According to r²SCAN+rVV10, the CrW (0 0 1) surface [No. 129] (film 6.0 angstroms in thickness) has a calculated bandgap energy of 0.0 eV.

According to PBEsol, a neutral I vacancy (next to 2 Ge) in Cs2GeI4 [I4/mmm] (35-atom cell) has a calculated E_LUMO − E_HOMO of 0.000 eV.

According to r²SCAN, Mn replacing Pd (MnPd) in Cu6PdZn [No. 187] (1-in-6 replacement) has a ΔE_sub of 0.3 eV.

According to HSE06, Al2Au3Ga [No. 11] has a near-Fermi-level density of states (DOS, window half-width ≈ 0.4 eV) of 0.231 states/eV per atom.

According to r²SCAN, a neutral La-on-Mg antisite in MgLa2YO [P4/mmm] (40-atom cell) has a near-Fermi-level density of states (DOS, window half-width ≈ 0.4 eV) of 0.817 states/eV per atom.

At the PBEsol level, the Ag2BaSe2SiTe2 (1 0 0) surface [No. 5] (film 14.7 angstroms in thickness) (remark: doubtful: the cells may differ in a second way, such as a distortion that only some of them made, so their differences needn't come from the stated change) shows an E_vac − E_VBM of 4.8 eV.

At the MACE-MPA-0 (machine-learned potential) level, Co6Fe2Pt [No. 12] shows a Debye temperature derived from elastic moduli of 402.6 K.

According to HSE06, Ta replacing Sc (TaSc) in Pt2ScSi2 [No. 129] (1-in-8 replacement) (remark: doubtful: it includes the strain energy of another functional's geometry) has a ΔE_sub of 2.0 eV.

According to HISS, the AlNi4ZnZr2 (10-10) surface [No. 164] (film 14.1 angstroms in thickness) (remark: doubtful: it includes the strain energy of another functional's geometry) has a surface energy σ of 2.4 J m⁻².

At the LDA level, CdMgSe3Zn [No. 156] shows a calculated direct gap Eg,dir of 0.816 eV.

According to HSE06, MgOs2Ta [No. 123] has a calculated bandgap energy of 0.0 eV.

At the HSE06 level, the Br6CdCsSc (11-20) surface [No. 149] (film 3.5 angstroms in thickness) shows an electron affinity of 2.6 eV.

At the HSE06 level, Y4LuP5 [I4/m] shows a calculated bandgap energy of 0.0 eV.

According to PET-OMat-S (machine-learned potential), a neutral In-on-Au antisite defect (InAu) (site 2 of 6) in AgAu12In3 [No. 38] (pure-element reservoirs, 32-atom supercell) has a defect formation energy of -0.1 eV.

At the HSE12s level, a neutral Cu-site vacancy (VCu) (next to 8 Pd and 4 Sn) in CuPd2Sn [No. 47] (periodic cell with 32 atoms) shows a near-Fermi-level density of states (DOS, window half-width ≈ 0.4 eV) of 0.356 states/eV per atom.

At the r²SCAN level, Lu substituting for V in Ba3V2O8 [R-3m] (1 in 4) shows a ΔE_sub of 4.9 eV.

According to HSE06, the AlCuIrNi (1 1 0) surface [No. 216] (film 4.1 angstroms in thickness) (remark: doubtful: it includes the strain energy of another functional's geometry) has a surface energy σ of 2.1 J m⁻².

At the r²SCAN level, Sb replacing Hg (SbHg) (next to 2 Se and 2 Te) in Hg3SeTe3Zn [No. 25] (1-in-12 replacement) shows a lattice parameter a of 4.551 Å, a b of 9.026 Å, a c lattice constant of 6.393 Å, an avg. dopant–NN distance (4 neighbors) of 2.903 Å and a volumetric strain based on volume per atom of 1.937 %.

According to HSE06+D3, a 2D sheet of InSiTe3 [No. 162] (1-layer slab) has a cleavage energy Ecl of 0.2 J m⁻².

At the r²SCAN+SOC level, YPtSn [P-62m] shows a near-Fermi-level density of states (DOS, window half-width ≈ 0.2 eV) of 0.291 states/eV per atom.

According to r²SCAN, the AlNaSe2 (0 0 1) surface [No. 12] (film 11.3 angstroms in thickness) has a surface energy σ of 0.5 J m⁻².

According to r²SCAN+SOC, Te replacing Cu (TeCu) in rhombohedral CuLaO3 (1-in-8 replacement) has a near-Fermi-level density of states (DOS, window half-width ≈ 0.4 eV) of 0.249 states/eV per atom.

At the MEAM (force field) level, the AlFe2 (1 0 0) surface [No. 139] (film 4.3 angstroms in thickness) shows a surface energy σ of 2.2 J m⁻².

According to PET-MAD-S 1.6 (machine-learned potential), Nb2Rh [No. 140] has an average volume per atom of 17 Å³ per atom.